Calculations on [Sc(NH3)(H2O)7]³⁺ dissolved in water (geometry: square antiprism, spin state: singlet) with ωB97M-V/SMD//B3LYP-D4 with no outer waters yield an IAO net charge q(Sc) of 1.50 e, an intrinsic atomic orbital charge on the ammonia ligand of 0.23 e, an average IAO charge per water ligand of 0.18 e and a most positive H atomic charge (IAO) of 0.439 e.
With ωB97M-V/SMD//B3LYP-D4 with no outer waters, we obtain for the monoanion [Sc(C2H5O7P2)(OH)(H2O)3]⁻ in water solution (distorted octahedral, singlet, ligand bound by 2 phosphoryl O, protonated at alcohol O and phosphoryl O; ligand, in any protonation state: 1-hydroxyethane-1,1-diphosphonate) an IAO net charge q(Sc) of 1.32 e, an intrinsic atomic orbital charge on the 1-hydroxyethane-1,1-diphosphonate ligand of -2.21 e, an average IAO charge per water ligand of 0.14 e, an IAO partial charge of the OH ligand of -0.52 e and a most positive H atomic charge (IAO) of 0.438 e.